Calculated properties

Within r2SCAN on HSE06 geometries, vanadium incorporated on the In sublattice in bixbyite indium oxide (charge +1, spin 1/2, on the In site with 6 O at a mean 2.19 Å, about C2 symmetry, nucleus: In with 6 O at 2.17 to 2.27 Å, 3.78 Å from the atom with the most spin, mean of 2 alike) is found to have an e²Qq/h of ¹¹⁵In of 152 MHz and a Voronoi atomic spin population ρ of 0.001 electrons.